Computed values

crystal & system & functional & remark & result \\
\hline
freestanding ZrO$_{2}$ membrane with (110) faces and 8 cation layers, derived from the tetragonal P42/nmc polymorph & indices based on a 3.6 × 3.6 × 5.2 Å unit cell, F substituted for 2 O per 26 Å² on each face, 2 F per O removed & HSE06 on r2SCAN+rVV10 geometries & not checked against measurements; it may have no barrier to the lower form; only metastable; the k-mesh can miss a band edge & ionisation energy (mean of both faces) 8.73 eV; electron affinity (mean of both faces) 3.12 eV; calculated band gap (counting any surface states) 5.60 eV \\
a free-standing (101) film of 12 cation layers cut from polar orthorhombic (Pca21) Hf0.5Zr0.5O2 & polar axis c, Hf and Zr in alternate planes, 1×2 cell, with 1 × (O²⁻ added on the positive face and O²⁻ taken off on the negative face) per 74 Å² cell & r2SCAN+rVV10 & not checked against measurements; the k-mesh can miss a band edge & ionisation energy (polarization's positive face) 6.73 eV; ionisation energy (polarization's negative face) 5.78 eV; electron affinity (polarization's positive face) 3.08 eV; electron affinity (polarization's negative face) 2.12 eV; calculated band gap (counting any surface states) 3.65 eV \\
free-standing (001) slab of monoclinic (P21/c) HfO$_{2}$ with 6 cation layers & HF adsorbed on both faces, 1 per 26 Å² on each & HSE06 on r2SCAN+rVV10 geometries & this method missed its lab check; sensitive to the arrangement of H; the k-mesh can miss a band edge & ionisation energy (from the bulk band edge, mean of both faces) 8.62 eV \\